## In3BiO7 (space group #63)
GGA-PBEsol results
E_form: -1.3 eV/atom